Computed values

Ta2RhAu (I4/mmm)
functional: DFT-r2SCAN
computed electronic band gap: 0.00 eV

monoclinic Mn3Ag5Cl16 (Cm)
functional: r2SCAN+U+rVV10
computed electronic band gap: 0.00 eV

monoclinic TiSrTlBr6 (Cc)
functional: DFT-HSE06
computed electronic band gap: 2.58 eV

tetragonal CoSe (P4/nmm)
functional: DFT-HSE06
computed electronic band gap: 0.06 eV

Pd2PtAgB (P4/mmm)
functional: DFT-r2SCAN
computed electronic band gap: 0.00 eV

tetragonal Mg3ScLa2 (P4/mmm)
functional: DFT-r2SCAN
computed electronic band gap: 0.00 eV

monoclinic GaCs3As2 (P2_1/c)
functional: DFT-HSE06
computed electronic band gap: 1.50 eV

orthorhombic HfB (Cmcm)
functional: DFT-r2SCAN
computed electronic band gap: 0.00 eV
experiment: HfB (phase not stated): band gap = 0 eV (a metal, no gap)

tetragonal Cd2K2CsCl7 (I4/mmm)
functional: DFT-HSE06
computed electronic band gap: 3.93 eV

tetragonal NaFrF2 (P4/nmm)
functional: DFT-r2SCAN
computed electronic band gap: 5.80 eV

K2GeTeO6 (R3)
functional: DFT-HSE06
computed electronic band gap: 4.78 eV

orthorhombic In6Ba4O13 (Iba2)
functional: DFT-HSE06
computed electronic band gap: 1.65 eV

C12H7ClFN3 (P-1)
functional: r2SCAN+rVV10
computed electronic band gap: 2.63 eV

Ba3GeSe4 (Pm)
functional: DFT-HSE06
computed electronic band gap: 1.56 eV

monoclinic NpIn3Br6 (P2_1/c)
functional: r2SCAN+U
computed electronic band gap: 2.58 eV

monoclinic Ga2Ag2SeS3 (C2)
functional: DFT-HSE06
computed electronic band gap: 2.03 eV